DFT results

## Ca3AlN3 (space group P21/c)
r²SCAN results
elastic constant (C44): 64.8 GPa
elastic constant (C55): 66.4 GPa
elastic constant (C66): 37.0 GPa
elastic constant (C15): 5.9 GPa
elastic constant (C25): 6.2 GPa
elastic constant (C35): -6.6 GPa

## Pb8Y6OF32 (space group R-3)
r²SCAN results
nearest neighbours (Y–F): 2.20 Å
nearest neighbours (Pb–F): 2.48 Å
nearest neighbours (Pb–O): 2.66 Å

## Y7Sn3C2 (space group I4/mmm)
r²SCAN results
interband ε2 (3 eV): 11
interband ε2 (5 eV): 7.0

## La6InAl (space group P4/mmm)
r²SCAN results
plasma frequency: 3.53 eV
rms Fermi velocity: 3.34 ×10⁵ m/s
resistivity times mean free path: 14.6 ×10⁻¹⁶ Ω m²
lowest plasma frequency: 3.52 eV
highest plasma frequency: 3.56 eV
resistivity times mean free path along best axis: 14.5 ×10⁻¹⁶ Ω m²

## Na2Mg(CO3)2 (space group R-3)
r²SCAN results
electron density of states mass: 1.3 m_e
effective density of conduction states at 300 K: 3.6e+19 per cm³
distance to the next conduction band: 0.82 eV
hole mass: 25 m_e
hole density of states mass: 25 m_e
effective density of valence states at 300 K: 3.1e+21 per cm³

## Y2Ag5 (space group Ibam)
r²SCAN results
calculated band gap: 0.00 eV

## ScNiRuP2 (space group I-4m2)
r²SCAN results
field gradient Vzz (Sc): -0.89 ×10²¹ V/m²
field gradient's asymmetry (Sc): 0.00
quadrupole coupling size (Sc): 4.74 MHz
highest NQR line (Sc): 1.02 MHz
field gradient Vzz (Ni): -0.13 ×10²¹ V/m²
field gradient's asymmetry (Ni): 0.00

## C10H12O4 (space group P21)
r2SCAN+rVV10 results
distance to the next valence band: 0.00 eV